With rev-vdW-DF2, we obtain for cyclo[C(CH2CH3)(SiI2)CHCHCHCH] adsorbed on Ni/Si-terminated NiSi(111) a net Bader charge on the adsorbate of -2.16 e, a work function change on adsorption (one adsorbate per 1.54 nm²) of -0.47 eV and a highest harmonic wavenumber of the adsorbate of 3014 cm-1.
With r2SCAN+rVV10, we obtain for HCOOH on Si(100)(2×1) with a single NH$_2$ and a single H on each dimer, the NH$_2$ groups aligned on one side of the row (coverage 0.85 per nm², intact) (remark: at best metastable, as a reacted form is lower in r2SCAN+rVV10) a net Bader charge on the adsorbate of -0.09 e and a vacuum level shift on adsorption of 0.14 eV.
With r2SCAN+rVV10, we obtain for MeSO3H adsorbed on bare W(110) (coverage 0.88 per nm², intact) (remark: at best metastable, as a reacted form is lower in r2SCAN+rVV10) a net Bader charge on the adsorbate of -0.15 e and a work function change on adsorption of -0.30 eV.
Calculations on butanal adsorbed on α-cristobalite SiO2(101) with 4.9 single silanols per nm² (coverage 0.61 per nm², intact) with r2SCAN+rVV10 (remark: at best metastable, as a reacted form is lower in r2SCAN+rVV10) yield a net Bader charge on the adsorbate of 0.05 e and a vacuum level shift on adsorption of -0.44 eV.